First-principles data

crystal  space group  expt.  method  result
Rb$_2$MoI$_2$Cl$_4$  I4/mmm  -  r2SCAN+U+rVV10  ⟨μ$_{spin}$(Mo)⟩ including induced moments 2 μB
CaIrAsO$_6$  P$\bar{3}$1c  -  r2SCAN  effective mass of electrons 9.30 mₑ
Ca$_2$Cu$_2$Zn  C2/c  -  r2SCAN  ΔH$_f$ -0.2 eV atom⁻¹
Sr3ScSn6  R-3c  -  r2SCAN  N_4d(E$_F$) of Sr in states/(eV·Sr atom) 0.36; N_3d(E$_F$) of Sc in states/(eV·Sc atom) 0.99; N_5s(E$_F$) of Sn in states/(eV·Sn atom) 0.021; N_5p(E$_F$) of Sn in states/(eV·Sn atom) 0.52
Ta$_2$ZnC  P6$_3$/mmc  -  r2SCAN  C$_{abs}$/V of a small sphere in water (400–700 nm) 14 μm²/μm³; C$_{abs}$/V of a small sphere in water (700–1350 nm) 4.7 μm²/μm³
GeSe  R$\bar{3}$m  GeSe (Pnma): refractive index = 4.25 (at 589 nm)  r2SCAN+rVV10 shifted to the HSE06 gap  ordinary-ray index of refraction at a wavelength of 589 nm 4.17; index of refraction for c-polarized light (589 nm) 4.43
Cs2CeI4Cl2  C2/m, monoclinic  -  r2SCAN+rVV10  electric field gradient (EFG) V$_{zz}$ at cesium nuclei -1.91 ×10²¹ V/m²; cesium electric field gradient (EFG) asymmetry parameter 0.78; Cs quadrupolar coupling magnitude 0.158 MHz; highest nuclear quadrupole resonance frequency of cesium 0.032 MHz; electric field gradient (EFG) V$_{zz}$ at cerium nuclei -12.6 ×10²¹ V/m²; cerium electric field gradient (EFG) asymmetry parameter 0.17
AgTeCl  C2/m  -  r2SCAN+rVV10  ΔH$_f$ -0.3 eV atom⁻¹